Calculations on the (001) facet of CaMgPb (Pnma) (top layer Ca, then Pb) with r2SCAN yield a surface energy of 0.76 J/m².
Calculations on the (100) surface of LaPdAl2 (Cmcm) (ending in LaPdAl2 over LaPdAl2) with r2SCAN yield a surface energy of 1.42 J/m².